Calculated properties

- ZnSn2CdO4 (space group Pm): MACE-MPA-0 (machine-learned potential) E_form -1.33 eV per atom
- SrLaSb2As2 (space group Amm2): PBEsol E_form -0.89 eV per atom
- Cd6SSe2Te3 (space group P3m1): PBEsol E_form -0.46 eV per atom
- RhCaP (space group I4_1md): r2SCAN E_form -1.13 eV per atom
- AlIn2P2As (space group P3m1): LDA (remark: doubtful: it includes the strain energy of another functional's geometry) E_form -0.30 eV per atom
- SnHgS (space group Pmn2_1): PET-OMAD-S (machine-learned potential) E_form -0.27 eV per atom
- Cr2NbC2N (space group Amm2): RPA@r2SCAN (remark: doubtful: it includes the strain energy of another functional's geometry) E_form -0.28 eV per atom
- V2ZrN (space group P4/nmm): HSE06 (remark: doubtful: it includes the strain energy of another functional's geometry) E_form -0.95 eV per atom
- BiSbTi4O11 (space group Cm): r2SCAN E_form -2.73 eV per atom
- Ga4InAgS4Se4 (space group P-42m): HSE06 E_form -0.67 eV per atom
- V2HfO4 (space group Imma): HSE06 E_form -2.93 eV per atom
- AlScBa2O5 (space group Imma): LDA (remark: doubtful: it includes the strain energy of another functional's geometry) E_form -3.49 eV per atom
- Nb3C2 (space group R-3c): PET-OMAD-S (machine-learned potential) E_form -0.62 eV per atom
- SnMg2SiP4 (space group I-4): r2SCAN E_form -0.47 eV per atom
- WNi6Sn (space group P4/mmm): PBEsol E_form -0.14 eV per atom
- ordered Ga0.5Al0.5P (space group Pmm2): LDA E_form -0.50 eV per atom
- SnZnNa2SeS3 (space group Cm): PBEsol E_form -0.76 eV per atom
- MgYCu2Si2 (space group P-3m1): LDA E_form -0.51 eV per atom
- ScNa2CsCl6 (space group R3): HSE06 E_form -2.12 eV per atom
- AuRb3I2 (space group I4/mmm): AM05 E_form -1.06 eV per atom
- Mo2Ta (space group Cmme): HSE06 (remark: doubtful: it includes the strain energy of another functional's geometry) E_form -0.05 eV per atom
- Al5Ta (space group Cm): HSE06 (remark: doubtful: it includes the strain energy of another functional's geometry) E_form -0.15 eV per atom
- Y4AlGa3O12 (space group P-1): MACE-MPA-0+D3(BJ) (machine-learned potential) E_form -3.11 eV per atom
- sodium hexachlorotitanate(IV) (space group P-3m1): r2SCAN+SOC E_form -1.88 eV per atom